4H-CSi, manganese on the silicon site, 4H polytype, charge 0, spin 3/2, on the hexagonal site of Si, about C3v symmetry, nucleus: C with 3 Si at 1.84 to 1.85 Å and 1 Mn at 2.00 Å, 2.0 Å from the atom with the most spin | HSE06 (remark: may be spin-contaminated) | A_iso(¹³C) 0.65 MHz | ¹³C anisotropic hyperfine parameter b (A∥ = a + 2b) 2.93 MHz | spin density integrated over the atom's Voronoi cell 0.049 electrons | site-projected net spin of p character (PAW sphere) 0.004 electrons